Computed values

YRe2SiC (space group Cmcm) by PBEsol → longest Re bond length in the first coordination shell 1.940 angstrom
Re3S4Cl (space group P-1, no. 2) by PBE+D3(BJ) → longest Re bond length in the first coordination shell 2.651 angstrom
ReMo3S8 (space group Imm2, no. 44), at 1 GPa by PBE+D3(BJ) → longest Re bond length in the first coordination shell 2.401 angstrom, volumetric change -1.856 %